First-principles data

low-cristobalite SiO2(101) carrying 4.9 single (Q³) SiOH groups per 100 Å², reaction O-Sn(tBu)(NMe2)2* + H2O → O-Sn(tBu)(NMe2)(OH)* + HNMe2 (co-reactant's ligand exchange; following O-H* + Sn(tBu)(NMe2)3 → O-Sn(tBu)(NMe2)2* + HNMe2; the grafted Sn is bonded to one O of the surface), cell area 1.63 nm² / r²SCAN+rVV10 / calculated E_gap (thin slab, incl. surface states, before reaction) 3.95 eV / calculated transition-state bandgap of the thin slab with surface states included 3.89 eV / calculated post-reaction bandgap of the thin slab with surface states included and any volatile product desorbed 3.73 eV
(110) surface of silicon with every outermost atom terminated by a single hydrogen atom, etch step (*Si)(*SiH)SiH2 → the surface without it + SiH2(g) (SiH2 leaving; once the site has reacted with 1 H2), cell area 1.25 nm² / HSE06-D3(BJ)//r²SCAN+rVV10 (remark: its k-points omit Γ, so the gap may be too wide) / calculated electronic gap of the starting thin slab model, counting surface states 2.51 eV / E_HOMO − E_vac of the slab before reaction -5.56 eV / slab LUMO energy vs. vacuum before the reaction step -3.05 eV / calculated E_g (thin slab with surface states, after the step, any gaseous product desorbed) 2.29 eV / highest occupied energy level of the slab relative to vacuum after the reaction step and removal of any gaseous product -5.56 eV / slab LUMO energy vs. vacuum after reaction, with any gas-phase product removed -3.27 eV